First-principles data

DFT (LDA) predicts that hexagonal niobium disilicide ((10-10) in-plane biaxial strain of +3%, no out-of-plane cell relaxation) has a density of states within about 0.2 eV of the Fermi level of 0.416 states/eV per atom. PET-MAD-S 1.6 (machine-learned potential) predicts that In3Ga4BSb8 [P3m1] has a volume of 29.8 Å³ per atom. DFT-HSE06 gives ordered Mg0.5Zn0.375Cd0.125Se [C2] a computed smallest direct gap of 2.837 eV. DFT-HSE06 gives InAg2Sb [P4/mmm] (remark: doubtful: it includes the strain energy of another functional's geometry) an energy of formation of 0.17 eV per atom. DFT-PBEsol gives antifluorite Be2Si a density of states within about 0.2 eV of the Fermi level of 0.141 states/eV per atom. MACE-MPA-0 (machine-learned potential) predicts that Mg2NiAg [Fm-3m] has an energy of formation of -0.16 eV per atom. HSE06@PBE predicts that scheelite-type calcium selenate has a computed smallest direct gap of 5.505 eV. HSE06+D3 gives VS2H [R3m] (+3% uniaxial strain along [1-100], other dimensions held) a computed band gap of 1.64 eV.